Calculated properties

a learned potential (on structures that it relaxed and DFT didn't) run on Zr2YLiO6 (Pmc21), ion: Li, by: vacancy, directions: 1 finished: Li vacancy migration barrier along the lowest-energy path (machine-learning potential) = 0.85 eV
a learned potential (on structures that it relaxed and DFT didn't) run on 2H-TaLiS2, ion: Li, by: vacancy, directions: 1 finished: Li vacancy migration barrier along the lowest-energy path (machine-learning potential) = 0.69 eV